| formula | space group | case | method | remark | result |
|---|---|---|---|---|---|
| Cs₃As₂Cl₉ | #160 | - | r²SCAN+rVV10 | - | formation energy per atom -1.60 eV/atom |
| SnCuNi₃Tb | #160 | - | r2SCAN meta-GGA | 4f moments left out; the magnetic order is undecided | highest magnetic moment on any atom 0.12 μ_B; magnetic polarization J 0.04 T; unsigned degree of spin polarisation at E_F 2 %; energy gain of the FM state over the most stable alternative spin configuration 0.0 meV per magnetic atom |
| Pd₇Gd₃P₄ | #12 | (112) slab | RPBE | - | RPBE E_ad(CH₃) 0.51 eV; E_ads(C) from RPBE 2.90 eV; ΔE_C* − ΔE_CH₃* from RPBE 2.39 eV |
| Rh₂LaSi₂ | #139 | (103) slab | r²SCAN+rVV10 | - | workfunction 3.75 eV |
| YbCs₂I₂Br₂ | #139 | (001) slab | r²SCAN+rVV10 | - | surface energy σ 0.12 J/m² |
| Ru₂WZrP₂ | #11 | - | r2SCAN meta-GGA | - | calculated bandgap energy 0.00 eV |
| LaNi2Sn2 | P4/nmm | - | r2SCAN meta-GGA | - | net spin moment 0.00 μB per atom |
| Rh₆MgAs₄ | #187 | - | DFT (PBE) | - | ρ_calc 9.17 g/cm³; formation energy with respect to competing phases 9 meV per atom; atomisation energy per atom 4.86 eV/atom; electronic DOS g(E_F) 0.53 per eV per atom |
| Nb₃B₂ | #127 | - | DFT (PBE) | - | net spin moment 0.00 μB per atom |
| iridium containing trace tin at 800 °C | - | - | LDA | - | migration barrier for solute–vacancy exchange 0.756 eV; ν_0 2.63 THz; diffusion activation energy Q_solute 3.73 eV; common logarithm of the diffusion constant of the solute in cm²/sec -20.27 |
| AlPtLi₂ | #216 | - | r2SCAN meta-GGA | - | ρ_calc 7.21 g/cm³; formation energy with respect to competing phases -18 meV per atom; atomisation energy per atom 3.83 eV/atom; electronic DOS g(E_F) 0.33 per eV per atom |
| CsNbF6 | R-3 | - | r2SCAN meta-GGA | - | E_ST (hole) 2.14 eV; hole polaron level above the VBM 4.91 eV |
| TiCuLa₃S₇ | #173 | - | HSE06 hybrid DFT | - | calculated E_g^dir 2.64 eV |
| ordered W₀.₂₅Mo₁.₇₅N₃ | #5 | (113̄) slab | r2SCAN meta-GGA | - | surface energy σ 2.40 J/m² |
| LiBaPd | P63/mmc | - | r2SCAN meta-GGA | - | formation energy per atom -0.36 eV/atom |
| TaNaTe₂ | #194 | - | r²SCAN+rVV10, averaged at 300 K | - | average hole effective mass 0.59 m_0 |